Calculated properties

With r2SCAN ΔSCF, we obtain for a metal with a share of the trapped electrons at an O vacancy (charge 0) in a-In–Ga–Zn–O with cation ratio In:Ga:Zn = 4:2:3 (remark: not checked against measurements; a learned potential made the glass; some sites may ionize in a larger cell; some sites include a lasting rearrangement of the glass) an average In 3d binding energy shift of the 7 In atoms coordinated by 5 O, with respect to the In average in the defect-free film of -0.38 eV.
With LAK ΔSCF on r2SCAN geometries, we obtain for an In atom (neighbours O at 2.13, 2.14, 2.17 and 2.33 Å; H at 1.74 Å; nearest metal Zn at 2.87 Å; 1.74 Å from the defect) at interstitial H (charge -1; as H on metal; nearest metals In at 1.7 Å, In at 3.0 Å, Ga at 3.2 Å, In at 3.3 Å and Zn at 3.6 Å) in reduced-density amorphous InGaZnO4 (ρ = 4.75 g cm⁻³) (remark: not checked against measurements; a learned potential made the glass; usually not the lowest form at this charge; without the cell's charged background, about 0.2 eV higher per unit of positive charge) a XPS chemical shift ΔEb of the In 3d level relative to its mean in the defect-free film of -0.36 eV.
Calculations on an In atom (neighbours O at 2.14, 2.18, 2.18, 2.24 and 2.36 Å; H at 1.89 Å; nearest metal Zn at 3.14 Å; 1.89 Å from the defect) at interstitial H (charge -1; as H on metal; nearest metals In at 1.9 Å, Zn at 2.0 Å, In at 2.0 Å, Ga at 3.2 Å and In at 3.5 Å) in a-In–Ga–Zn–O with cation ratio In:Ga:Zn = 4:1:1 with r2SCAN ΔSCF (remark: not checked against measurements; a learned potential made the glass; usually not the lowest form at this charge; without the cell's charged background, about 0.2 eV higher per unit of positive charge) yield a XPS chemical shift ΔEb of the In 3d level relative to its mean in the defect-free film of -0.16 eV.
With LAK ΔSCF on r2SCAN geometries, we obtain for an In atom (neighbours O at 2.08, 2.09, 2.12, 2.14, 2.26 and 2.27 Å; nearest metal In at 3.13 Å; 2.58 Å from the defect) at interstitial H (charge +1; as a hydroxyl; nearest metals In at 2.4 Å, In at 2.6 Å, In at 2.8 Å, In at 2.9 Å and In at 3.4 Å) in amorphous In-Ga-Zn oxide (In:Ga:Zn = 3:1:2) (remark: not checked against measurements; a learned potential made the glass; without the cell's charged background, about 0.2 eV higher per unit of positive charge) a XPS chemical shift ΔEb of the In 3d level relative to its mean in the defect-free film of -0.36 eV.
With LAK ΔSCF on r2SCAN geometries, we obtain for an In atom (neighbours O at 2.08, 2.10, 2.13, 2.14 and 2.42 Å; nearest metal In at 3.16 Å; 3.72 Å from the defect) at interstitial H (charge +1; as a hydroxyl; nearest metals In at 2.6 Å, In at 2.6 Å, In at 3.0 Å, In at 3.1 Å and In at 3.2 Å) in a-In–Ga–Zn–O with cation ratio In:Ga:Zn = 10:1:1 (remark: not checked against measurements; a learned potential made the glass; includes a lasting rearrangement of the glass; without the cell's charged background, about 0.2 eV higher per unit of positive charge) a XPS chemical shift ΔEb of the In 3d level relative to its mean in the defect-free film of 0.59 eV.
With LAK ΔSCF on r2SCAN geometries, we obtain for an In atom (neighbours O at 2.08, 2.13, 2.15, 2.16 and 2.27 Å; nearest metal In at 3.21 Å) in amorphous In-Ga-Zn oxide (In:Ga:Zn = 1:2:1) (defect-free, quenched sample 1) (remark: not checked against measurements; a learned potential made the glass) a XPS chemical shift ΔEb of the In 3d level relative to its mean in the defect-free film of 0.09 eV.
Calculations on a beryllium-on-indium substitution (BeIn) in bixbyite indium oxide (space group Ia-3) (charge -1, on the In site with 6 O at 2.13 to 2.23 Å, atom: In with 6 O at 2.09 to 2.23 Å, 4.1 Å from the defect) with r2SCAN ΔSCF (remark: such values missed their lab check, which had only other elements) yield an In 3d binding energy shift with respect to the corresponding site in the pristine bulk of -0.71 eV, an In 3d core-level shift with respect to the site-averaged pristine bulk value of -0.75 eV, an initial-state component of the indium 3d XPS chemical shift, referenced to the same crystallographic site in the defect-free host of -0.72 eV and a final-state term of the In 3d CLS (referenced to the equivalent site in the defect-free bulk) of 0.01 eV.
With LAK ΔSCF on r2SCAN geometries, we obtain for an In atom (with a share of the trapped electrons; neighbours O at 2.12, 2.15, 2.20 and 2.33 Å; nearest metal In at 2.95 Å; 5.94 Å from the defect) at interstitial H (charge -1; as a hydroxyl; nearest metals Zn at 2.2 Å, Zn at 2.4 Å, In at 2.6 Å, In at 2.6 Å and In at 2.7 Å) in amorphous indium zinc oxide with an atomic In:Zn ratio of 1:1 (remark: not checked against measurements; a learned potential made the glass; metals trap two of the electrons, and in HSE06 such forms are almost never as stable as charge +1; includes a lasting rearrangement of the glass; without the cell's charged background, about 0.2 eV higher per unit of positive charge) a XPS chemical shift ΔEb of the In 3d level relative to its mean in the defect-free film of -0.08 eV.
Calculations on an In atom (neighbours O at 2.03, 2.04, 2.14, 2.24 and 2.34 Å; nearest metal Ga at 3.03 Å) in a-In–Ga–Zn–O with cation ratio In:Ga:Zn = 2:1:1 (defect-free, melt-quenched sample 6) with r2SCAN ΔSCF (remark: not checked against measurements; a learned potential made the glass) yield a XPS chemical shift ΔEb of the In 3d level relative to its mean in the defect-free film of -0.01 eV.
Calculations on an In atom (with a share of the trapped electrons; neighbours O at 2.12, 2.33 and 2.40 Å; H at 2.43 Å; nearest metal In at 2.84 Å; 1.89 Å from the defect) at an O vacancy holding one H (charge -1; as H on metal; the missing O was bonded to 3 In and 1 Zn; nearest metals In at 1.9 Å, Zn at 2.3 Å, In at 2.3 Å, In at 2.5 Å and In at 3.7 Å) in a-In–Ga–Zn–O with cation ratio In:Ga:Zn = 5:1:3 with r2SCAN ΔSCF (remark: not checked against measurements; a learned potential made the glass; it may ionize in a larger cell; metals trap two of the electrons, and in HSE06 such forms are almost never as stable as charge +1; without the cell's charged background, about 0.2 eV higher per unit of positive charge) yield a XPS chemical shift ΔEb of the In 3d level relative to its mean in the defect-free film of -0.35 eV.